At the MS-PBEl level, TiNbAs [P4/nmm] (in the unit cell of ScNbAs) shows a near-Fermi-level density of states (DOS, window half-width ≈ 0.2 eV) of 0.721 states/eV per atom.

At the optB86b-vdW level, La2Pt4ZnAg3 [C222] ((100)-plane biaxial strain: +2%) shows a near-Fermi-level density of states (DOS, window half-width ≈ 0.2 eV) of 0.360 states/eV per atom.

According to rev-vdW-DF2, B11 TiAu (ε_[001] = +0.8%, uniaxial) has a wavenumber of the lowest-lying optical phonon at the Brillouin zone centre (negative if imaginary) of 103.3 1/cm.

At the GW (G₀W₀@r2SCAN) level, AlSiCN [P3m1] (under an applied pressure of 4 GPa) shows a theoretical energy band gap of 4.74 eV.